First-principles data

compound  space group  system  method  remark  result
Zn_Hf point defect close to the interface of amorphous HfO₂ on amorphous InGa₃Zn₂O₈  -  1.0 Å into the amorphous HfO2 from interface 1, at a site bonded to 5 O, Fermi level at the VBM of amorphous InGa3Zn2O8, against hcp Zn and hcp Hf  HISS  one site in one model; a hybrid's energy for a metal is a doubtful reference; not checked against measurements  defect formation energy in charge state +1 6.80 eV; defect formation energy in charge state 0 8.86 eV; defect formation energy in charge state -1 12.08 eV
amorphous 2:1:2 indium-gallium-zinc oxide  -  Ga atom (with a share of the trapped electrons; neighbours O at 1.94, 1.96 and 1.97 Å; nearest metal Zn at 2.61 Å; 1.34 Å from the defect) at an O vacancy (charge 0; the missing O was bonded to 2 Ga and 1 Zn; nearest metals Ga at 1.3 Å, Zn at 1.9 Å, Ga at 2.7 Å, Zn at 2.8 Å and In at 3.4 Å)  LAK ΔSCF on r2SCAN geometries  not checked against measurements; a learned potential made the glass; includes a lasting rearrangement of the glass  ΔBE(Ga 2p) relative to the Ga mean in the defect-free film -0.39 eV
intermetallic Ni₂Al₃  P-3m1, trigonal  freestanding 1.11 nm (10-10) film, 10 atomic layers, both faces Al-terminated, 300 K, current along [0001]  r²SCAN  not checked against measurements  ballistic electrical conductance per unit width with a rigid -0.2 eV shift of the Fermi level 4.26 G₀/nm; ballistic electrical conductance per unit width with a rigid -0.1 eV shift of the Fermi level 3.96 G₀/nm; ballistic electrical conductance per unit width with a rigid +0.1 eV shift of the Fermi level 5.11 G₀/nm; ballistic electrical conductance per unit width with a rigid +0.2 eV shift of the Fermi level 5.42 G₀/nm
otherwise clean GaN(10-10)  -  reaction H* + H* → H2(g) (recombinative desorption) at two top atoms that face each other across a trough (Ga-H and N-H), 1.32 nm² cell  r2SCAN+rVV10  this method missed its lab check on barriers  E_act 1.40 eV; energy barrier of the reverse surface reaction, from adsorbed products 0.12 eV; overall energy barrier including desorption (largest rise from any state to a later one) 1.44 eV